Simulation summary

Ba0.25Ca0.75MoO4 in I41/a, random alloy | HSE06 | theoretical band gap: 5.04 eV
Sc$_2$S$_{0.75}$Se$_{2.25}$ in Fddd, random alloy | HSE06 | theoretical band gap: 1.55 eV
Pb0.625Fe0.375S in Fm-3m, random alloy | HSE06 (remark: The cell didn't keep the structure that is given, since its atoms moved up to 1.3 Å from their sites and it was strained by 6%, so its values are those of a distorted form) | theoretical band gap: 1.50 eV
IrSeSi in P2$_1$/c | r²SCAN | theoretical band gap: 1.18 eV
SrW$_x$Cr$_{1-x}$O$_4$ (x = 0.25) in I4$_1$/a, random alloy | HSE06 | theoretical band gap: 3.98 eV
Ba$_3$FeO$_5$ in Pnma | r²SCAN | theoretical band gap: 0.66 eV
Ni0.875Ge0.125O in Fm-3m, random alloy | HSE06 | theoretical band gap: 2.25 eV
GdTa$_x$Nb$_{1-x}$O$_4$ (x = 0.125) in C2/c, random alloy | HSE06 | theoretical band gap: 5.27 eV
GdTi$_x$Al$_{1-x}$O$_3$ (x = 0.25) in Pnma, random alloy | HSE06 | theoretical band gap: 2.48 eV
Mg$_2$Ge$_{0.971}$C$_{0.029}$ in Fm$\bar{3}$m, random alloy | HSE06 | theoretical band gap: 0.52 eV
HfO$_6$Rb$_2$Sb$_2$ in C2/m | r²SCAN+rVV10 | theoretical band gap: 3.31 eV
Zn$_x$Fe$_{1-x}$Cr$_2$O$_4$ (x = 0.5) in Fd$\bar{3}$m, random alloy | HSE06 | theoretical band gap: 3.02 eV
SrMo0.75Ge0.25O3 in P4/mmm, random alloy | HSE06 | theoretical band gap: 1.03 eV
Bi$_2$Te$_2$Se$_{0.467}$S$_{0.533}$ in R$\bar{3}$m, random alloy | HSE06 | theoretical band gap: 0.72 eV
(Bi$_x$As$_{1-x}$)$_2$Te$_3$ (x = 0.7335) in R$\bar{3}$m, random alloy | HSE06 | theoretical band gap: 0.83 eV
Pt$_x$W$_{1-x}$Se$_2$ (x = 0.762) in P$\bar{3}$m1, random alloy | HSE06 | theoretical band gap: 0.63 eV